Computed values

* rhombohedral Ta2B2As in #166: r²SCAN, with independent particles extinction coefficient κ of the film at a wavelength of 193 nm 2.57, optical constant n of the film at a wavelength of 193 nm 2.28
* orthorhombic BaSrHgSn (111) in #38: r²SCAN surface energy γ 0.40 J/m2
* Ti2Be3Ge in P63/mmc, (10-10) surface: r²SCAN surface energy γ 2.30 J/m2
* monoclinic La3Lu5Pd4 in #6: r²SCAN highest Γ-point phonon frequency without LO–TO splitting 139 1/cm, frequency of the lowest-lying optical mode 40 1/cm, La vibrational wavenumber (in phase with its own images) 93 1/cm
* cubic CdTe2 in #205, temperature: 300: r²SCAN lattice thermal conductivity along the c axis at 300 K (BTE, r2SCAN) 0.71 W m⁻¹ K⁻¹
* cubic Li8Cu3HgGe4 (321) in #215: r²SCAN+rVV10 surface energy γ 1.13 J/m2
* tetragonal CsZn2P2 in #139: r²SCAN V/N 23.8 A^3/atom
* Ca2(O2)F2 in C2/m, (111) surface: r²SCAN+rVV10 surface energy γ 0.51 J/m2